At the DFT (r2SCAN) level, NaCu3V4O12 in Im-3 shows a mean spins by Hirshfeld partitioning (V) of 0.60 μB.
At the DFT (r2SCAN) level, Ti2Mn in I4/mmm shows a mean spins by Hirshfeld partitioning (Mn) of 0.52 μB.
According to DFT (r2SCAN), MnSiB in #11 (remark: The state that began with all its spins parallel has lost its moments, and lies 3.5 meV per spin above this order in r2SCAN, which is far less than parallel spins do in the model. So its spins don't follow the model, and none of these values can be relied on) has a mean spins by Hirshfeld partitioning (Mn) of 0.64 μB.
According to DFT (r2SCAN), ZnPdCoSc in #216 has a mean spins by Hirshfeld partitioning (Co) of 1.39 μB.
According to DFT (r2SCAN), Au3FeSc4 in #123 has a mean spins by Hirshfeld partitioning (Fe) of 2.16 μB.
At the DFT (r2SCAN) level, VTi2Sc in #123 shows a mean spins by Hirshfeld partitioning (V) of 1.73 μB.
According to DFT (r2SCAN), CuCrTi2 in #123 has a mean spins by Hirshfeld partitioning (Cr) of 2.02 μB.
According to DFT (r2SCAN), Au3Co2Zr3 in #189 has a mean spins by Hirshfeld partitioning (Co) of 0.84 μB.
According to DFT (r2SCAN), Sc2ZrFe in Cmcm has a mean spins by Hirshfeld partitioning (Fe) of 1.77 μB.
According to DFT (r2SCAN), Co2La5Te in #140 has a mean spins by Hirshfeld partitioning (Co) of 0.68 μB.
According to DFT (r2SCAN), Co2YLa2 in #15 has a mean spins by Hirshfeld partitioning (Co) of 0.76 μB.
At the DFT (r2SCAN) level, Rh4CrMo3 in #139 (remark: With all its spins parallel, the crystal lies 46 meV per spin above this order in r2SCAN, which is far more than in the model. So its spins don't follow the model, and none of these values can be relied on) shows a mean spins by Hirshfeld partitioning (Cr) of 2.24 μB.